{"formula": "Pb4Cu2SeTe5", "sg": "P3m1, no. 156", "xc": "PET-OMat-S (machine-learned potential)", "volume per atom [Å3/atom]": 29}
{"formula": "K2FeGeTe4", "sg": "I-42m", "case": "-1% uniaxial strain along [001]", "xc": "r2SCAN+rVV10", "volume per atom [Å3/atom]": 32}
{"formula": "SrCa5O6", "sg": "C2/m, no. 12", "xc": "rigid-ion Morse (force field)", "volume per atom [Å3/atom]": 14}
{"formula": "Ti2Cr", "sg": "Cmcm, no. 63", "xc": "SevenNet-l3i5 (machine-learned potential)", "volume per atom [Å3/atom]": 15}
{"formula": "MgZrIrCo", "sg": "F-43m, no. 216", "case": "+3% biaxial strain in the (110) plane", "xc": "MACE-MPA-0 (machine-learned potential)", "volume per atom [Å3/atom]": 17}
{"formula": "BaLa2Ag3", "sg": "P4/mmm, no. 123", "xc": "vdW-DF2", "volume per atom [Å3/atom]": 32}
{"formula": "ordered GeSe0.5Te0.5", "sg": "I-42d, no. 122", "xc": "r2SCAN", "volume per atom [Å3/atom]": 30}
{"formula": "LaHgSi", "sg": "P6_3/mmc, no. 194", "xc": "PET-OMat-S (machine-learned potential)", "volume per atom [Å3/atom]": 25}
{"formula": "W3TaSi2C6", "sg": "P3m1, no. 156", "xc": "MS-B86bl", "volume per atom [Å3/atom]": 12}
{"formula": "LaAuZn2Ge", "sg": "I4mm, no. 107", "xc": "PET-OMat-S (machine-learned potential)", "volume per atom [Å3/atom]": 21}
{"formula": "SrCaNBr", "sg": "P6_3mc, no. 186", "xc": "r2SCAN+D4", "volume per atom [Å3/atom]": 22}
{"formula": "SrMgS2O8", "sg": "P-3m1", "xc": "MACE-MPA-0 (machine-learned potential)", "volume per atom [Å3/atom]": 14}
{"formula": "YScAlN3", "sg": "P3m1", "xc": "PBEsol", "volume per atom [Å3/atom]": 11}
{"formula": "Li3SbTe4", "sg": "I-42m", "xc": "PET-MAD-S 1.6 (machine-learned potential)", "volume per atom [Å3/atom]": 32}
{"formula": "AuInTeSe", "sg": "P1", "xc": "r2SCAN-L", "volume per atom [Å3/atom]": 30}
{"formula": "Cu2Ga2STe3", "sg": "C2, no. 5", "case": "+1% biaxial strain in the (001) plane", "xc": "r2SCAN", "volume per atom [Å3/atom]": 25}